Simulation summary

compound	symmetry	system	theory	remark	result	expt.
ordered MgS0.5Se0.5	P3m1	pressurized to 6 GPa	mBJ	doubtful	hole effective mass (harmonic mean over directions) 0.845 m_e	-
WMoTe4	C2/m	-1.6% uniaxial strain along [001]	rev-vdW-DF2	-	cell volume per atom 25.2 Å³/atom	-
In3B3P5As	P3m1	-2% [0001] uniaxial strain	DFT-PBE	-	a-axis length 3.714 Å; unit-cell parameter c 18.76 Å; crystal density 4.496 g/cm3; average nearest-neighbor distance ⟨dNN⟩ 2.181 Å; shortest bond length from P to its first coordination sphere 1.944 Å; longest P–X distance (X = first-shell neighbor) 2.459 Å	-
InB3Sb4	P-43m	-	PET-MAD-S 1.6 (machine-learned potential)	without LO-TO splitting	highest optical phonon frequency at Γ 536 cm^-1	-
PdNiGe	P4/nmm	-	MACE-MPA-0 (machine-learned potential)	-	cell volume per atom 14.0 Å³/atom	-
alpha-berlinite (aluminum phosphate)	-	+3.6% shear, axes [1-100] and [11-20]	HSE06@PBE	-	calculated energy band gap 7.44 eV	unstrained AlPO4 (phase not stated): optical gap 8.1 eV
CuCo7V4O16	Pmm2	-	PBE+U	-	a-axis length 6.027 Å; lattice parameter b 6.062 Å; unit-cell parameter c 8.395 Å	-
anti-litharge copper(I) iodide	-	-	GW (G0W0@PBE)	-	calculated energy band gap 2.30 eV	CuI (F-43m): band gap 3.1 eV (approximate value)
ScZr2Al	Fm-3m	-	PET-OMat-S (machine-learned potential)	-	E_f -0.12 eV per atom	-
Ba2PbSnF8	P4mm	-	PBE+D3(BJ)	-	a-axis length 4.488 Å; unit-cell parameter c 10.62 Å; crystal density 5.839 g/cm3; average nearest-neighbor distance ⟨dNN⟩ 2.373 Å	-
Mn4Pd2AlBi	Cm	-	DFT-PBEsol	not the ground state	cell volume per atom 15.1 Å³/atom	-
ordered Hf0.75Ti0.25Te2	P2/m	-	DFT-PBE	-	density of states within about 0.4 eV of the Fermi energy 0.328 states/eV per atom	-
Zr2NbCN2	Pm	-	DFT-PBEsol	-	cell volume per atom 12.5 Å³/atom	-
ordered W0.5Mo0.5O3	I4/mmm	-0.75% (100) biaxial strain	DFT-PBEsol	-	unit-cell parameter c 15.10 Å; crystal density 5.741 g/cm3; average nearest-neighbor distance ⟨dNN⟩ 1.876 Å; shortest bond length from W to its first coordination sphere 1.859 Å; longest W–X distance (X = first-shell neighbor) 1.911 Å; perpendicular strain ε⊥ along the (100) normal 0.598 %	-
MnZrO3	R-3	-	DFT-PBEsol	-	cell volume per atom 12.0 Å³/atom	-
Ba2TiNbS6	P-3m1	-	DFT-PBEsol	-	cell volume per atom 22.4 Å³/atom	-
HfSn2S6	C2/m	pressurized to 1.5 GPa	HSE06@PBE	-	calculated energy band gap 1.16 eV	-
germanium antimonide (GeSb)	F-43m	-	MACE-MPA-0 (machine-learned potential)	-	cell volume per atom 33.6 Å³/atom	-
Ge2Si	C2/m	pressurized to 2 GPa	DFT (LDA)	-	calculated smallest valence-to-conduction band gap at the same k-point 1.034 eV	-
ordered Hf0.5Ti0.5N	P4/mmm	-	DFT-PBE	-	density of states within about 0.2 eV of the Fermi energy 0.405 states/eV per atom; average Fermi velocity 7.399 10⁵ m/s	-
WMoN	R3m	-	WC	-	density of states within about 0.2 eV of the Fermi energy 0.547 states/eV per atom; average Fermi velocity 4.046 10⁵ m/s	-
ScPb2TaO6	P4/mmm	relaxed from P4/mmm	SevenNet-l3i5 (machine-learned potential)	-	E_f -2.33 eV per atom	-
titanium disulfide (TiS2)	P-3m1	-	vdW-DF-C09	-	density of states within about 0.2 eV of the Fermi energy 0.181 states/eV per atom; average Fermi velocity 3.342 10⁵ m/s; G_Hill 35.81 GPa; E_VRH 86.15 GPa; C11 151.7 GPa; C12 31.16 GPa	-
ordered Mg0.2Zn0.8O	R3m	+0.5% (0001) biaxial strain	rigid-ion Morse (force field)	-	cell volume per atom 11.8 Å³/atom	-